Formula	Symmetry	Method	Result
Rb5Cs2O2Br3	I4/mmm	r2SCAN+rVV10	mean Bader atomic volume of cesium 41.6 Å^3; mean Bader atomic volume of rubidium 28.2 Å^3; mean Bader atomic volume of oxygen 19.5 Å^3; mean Bader atomic volume of bromine 48.2 Å^3
MoTe2O7	P21/c	r²SCAN	mean Bader atomic volume of molybdenum 9.5 Å^3; mean Bader atomic volume of tellurium 17.5 Å^3; mean Bader atomic volume of oxygen 14.8 Å^3
C32H20Cl4F6N4NiS2	P-1	r2SCAN+rVV10	mean Bader atomic volume of fluorine 14.6 Å^3
Sc4CP	C2/c	r²SCAN	mean Bader atomic volume of scandium 16.5 Å^3; mean Bader atomic volume of carbon 21.0 Å^3; mean Bader atomic volume of phosphorus 30.0 Å^3
niobium germanium carbide MAX phase	P6_3/mmc	r²SCAN	mean Bader atomic volume of niobium 13.0 Å^3; mean Bader atomic volume of germanium 19.8 Å^3; mean Bader atomic volume of carbon 11.7 Å^3
Sn3PdSr2	Cm	r²SCAN	mean Bader atomic volume of strontium 20.5 Å^3; mean Bader atomic volume of palladium 27.7 Å^3; mean Bader atomic volume of tin 32.5 Å^3
C12H8ClNO5S	P-1	r2SCAN+rVV10	mean Bader atomic volume of carbon 10.5 Å^3; mean Bader atomic volume of hydrogen 6.1 Å^3; mean Bader atomic volume of oxygen 16.5 Å^3; mean Bader atomic volume of nitrogen 6.7 Å^3; mean Bader atomic volume of sulfur 5.5 Å^3; mean Bader atomic volume of chlorine 29.2 Å^3
C7H17NO7S	P-1	r2SCAN+rVV10	mean Bader atomic volume of carbon 7.1 Å^3; mean Bader atomic volume of hydrogen 4.5 Å^3; mean Bader atomic volume of oxygen 15.9 Å^3; mean Bader atomic volume of nitrogen 9.6 Å^3; mean Bader atomic volume of sulfur 5.1 Å^3